First-principles data

r2SCAN+rVV10 run on caesium silver antimony chloride double perovskite(111) (remark: may be polar) finished: surface energy = 0.4 J/m^2
r2SCAN+rVV10 run on orthorhombic Ba₂Ag₅Zn₅ in Amm2, neutral zinc vacancy finished: net magnetic moment of the vacancy supercell relative to the pristine supercell = 0.00 μ_B
DFT (r2SCAN) run on rhombohedral Sr₇ZrSi₆O₂₁(101̄1) in R3̄ finished: surface energy = 1.1 J/m^2
derived from HSE06, and from the study of self-trapping (r2SCAN, with the carrier's self-interaction removed) run on orthorhombic CeTh₂O₆ in Immm finished: computed band gap E_g less the depth of the STH state = 2.55 eV